{"formula": "Li2PbGeSe4", "sg": "I-42m", "xc": "r²SCAN", "formation energy [eV per atom]": -0.8}
{"formula": "yttrium selenide fluoride", "sg": "P6_3/mmc", "xc": "GGA-PBEsol", "formation energy [eV per atom]": -2.9}